Simulation summary

compound & system & theory & closest bonding distance of adsorbate H to surface Pd [Å] & largest-magnitude change in C-H bond length on adsorption (signed) [Å] & largest change in carbon-carbon bond length on adsorption [Å] \\
\hline
adsorbed C2H6 on bare Pd(111) & molecular adsorption, coverage 0.95 nm⁻² & r²SCAN+rVV10 & 2.22 & 0.017 & -0.003 \\